First-principles data

cubic RhPS in #198 by LAK => computed smallest direct gap 2.153 eV
ScInAlN3 in P3m1, -2.25% uniaxial strain along [1-100] by r²SCAN => avg. transverse strain ε$_{T}$ 0.570 %